amorphous SiO₂ with 4.1×10¹⁴ OH/cm², tetrakis(dimethylamido)hafnium adsorbed on a full inhibitor layer of tris(dimethylamino)(methyl)silane (bound by SiMe(NMe2)3 + H* → SiC5H15N2* + C2H7N; 1.4 per nm²), less one molecule per cell,, 1.45 nm² of surface per supercell by HSE06-D3(BJ)//r²SCAN+rVV10 (remark: not checked against measurements; one patch of a glass that a learned potential made; the slab has a lower form) -> molecular adsorption energy (negative if bound) -1.33 eV
an isolated pair of neutral Rh and Cd atoms, lowest electronic state found, relative to the separate atoms by scalar-relativistic ωB97M-V (remark: not checked against measurements) -> interaction energy at a separation of 0.35 Å 8481.6 eV, interaction energy at a separation of 0.4 Å 5819.7 eV, interaction energy at a separation of 0.45 Å 4172.1 eV, interaction energy at a separation of 0.5 Å 3091.6 eV, interaction energy at a separation of 0.6 Å 1765.9 eV, interaction energy at a separation of 0.7 Å 1011.5 eV